## LaCu4Ag (#216)
DFT (r2SCAN) results
theoretical density: 8.71 g/cc
energy relative to the most stable decomposition products: 9 meV atom⁻¹
atomization energy per atom: 3.88 eV/atom
DOS at EF: 0.42 per eV per atom